DFT results

## YbNi₄Au (space group F-43m), neutral V(Yb) defect, calculated in a cell of 24 atoms
PBEsol results
spin polarization around the Fermi energy: -16.37 %
highest spin magnetic moment among all atomic sites: 0.252 μB

## CoPtCu₂(110) slab (space group P4mm), t_film = 3.8 Å
HSE06 results
remark: doubtful
spin polarization around the Fermi energy: -5.62 %

## CrMn2Ni (space group P4/mmm), W substituting for Cr, 1 in 8
r2SCAN results
remark: doubtful: the average over energy may be far from the value at the Fermi level itself, and can even change the other way
spin polarization around the Fermi energy: -7.76 %

## D019 Ti3In (space group P63/mmc), Mn substituting for In, 1 in 6
r2SCAN results
spin polarization around the Fermi energy: 7.38 %
total spin moment per cell: 3.85 μB
highest spin magnetic moment among all atomic sites: 3.855 μB

## Mn₇Fe (space group Fm-3m), vanadium dopant on a Mn site (next to 12 Mn), 1 in every 28 substituted
r2SCAN results
remark: doubtful: the cells may be in different spin or electronic states, so their differences needn't come from the stated change
spin polarization around the Fermi energy: 10.35 %
total spin moment per cell: 1.948 μB
highest spin magnetic moment among all atomic sites: 2.499 μB

## beta-Cr₂N (space group P-31m), Mn(Cr) defect, 1 in every 18 substituted
r2SCAN results
remark: doubtful
spin polarization around the Fermi energy: -7.53 %
highest spin magnetic moment among all atomic sites: 3.354 μB

## Y2FeGa6 (space group Fm-3m), (111) surface, 4.9 Å film
PBEsol results
remark: doubtful
spin polarization around the Fermi energy: 9.53 %

## FeCo3Ge (space group Cmcm), (010) surface, 14.1 Å film
PBEsol results
spin polarization around the Fermi energy: -30.53 %
highest spin magnetic moment among all atomic sites: 2.688 μB

## Ce₂GeCl₂ (space group P-3m1)
rev-vdW-DF2 results
spin polarization around the Fermi energy: 76.52 %
highest spin magnetic moment among all atomic sites: 0.843 μB

## MnNiS4 (space group C2/m), sheet, 2 layers
r2SCAN results
remark: doubtful
spin polarization around the Fermi energy: 5.03 %

## Sc₂Mn₂CSi₂ (space group I4/mmm)
r2SCAN results
spin polarization around the Fermi energy: 4.25 %
highest spin magnetic moment among all atomic sites: 1.007 μB

## NiAl₂O₄ (space group Fd-3m)
SCAN+rVV10 results
remark: doubtful: the run may have ended in a false, metastable or unconverged electronic or spin state
spin polarization around the Fermi energy: -100 %

## VW₃Se₈ (space group Pmm2), neutral Vac(W) defect (site 3 of 3), calculated in a cell of 24 atoms
r²SCAN+D3(BJ) results
remark: doubtful
spin polarization around the Fermi energy: -7.96 %
total spin moment per cell: 1.627 μB

## δ-AuSn, vanadium dopant on an Au site, 1 in every 16 substituted
r²SCAN+rVV10 results
spin polarization around the Fermi energy: 4.34 %
highest spin magnetic moment among all atomic sites: 2.601 μB

## L12 USn₃(111) slab, t_film = 10.5 Å
r2SCAN results
remark: not the ground state; doubtful
spin polarization around the Fermi energy: -2.54 %
highest spin magnetic moment among all atomic sites: 2.468 μB

## Co₃PdNi₂(110) slab (space group P4/mmm), t_film = 7.1 Å
HISS results
spin polarization around the Fermi energy: 19.53 %

## Ta₂NbO₆ (space group P4₂/mnm), Fe(Nb) defect, 1 in every 4 substituted
HSE06 results
spin polarization around the Fermi energy: -10.17 %
total spin moment per cell: 3 μB
highest spin magnetic moment among all atomic sites: 3.643 μB

## CoNi₂Zn(100) slab (space group I4/mmm), t_film = 7.1 Å
LDA results
remark: doubtful
spin polarization around the Fermi energy: -75.33 %

## Cu₉CoSb₂ (space group P-3m1)
r2SCAN results
spin polarization around the Fermi energy: -7.99 %
highest spin magnetic moment among all atomic sites: 1.984 μB

## CoCu(11-20) slab (space group R-3m), t_film = 3.7 Å
PBEsol results
remark: doubtful
spin polarization around the Fermi energy: -57.93 %

## Fe₂Ga₂S₅, In(Fe) defect in a sheet, 1 in every 8 substituted
r2SCAN results
remark: not the ground state
spin polarization around the Fermi energy: -94.30 %
total spin moment per cell: 27 μB
highest spin magnetic moment among all atomic sites: 3.492 μB

## NaCrF6 (space group Fm-3m)
v2-sregTM results
spin polarization around the Fermi energy: 100 %
highest spin magnetic moment among all atomic sites: 1.018 μB

## Ni₂CuAl (space group R-3m), Si(Al) defect, doped with 25% silicon
PBEsol results
remark: doubtful: the average over energy may be far from the value at the Fermi level itself, and can even change the other way
spin polarization around the Fermi energy: -15.97 %

## CoCu5Al4 (space group C2/m), (010) surface, 4.0 Å film
PBEsol results
spin polarization around the Fermi energy: -2.87 %
highest spin magnetic moment among all atomic sites: 0.606 μB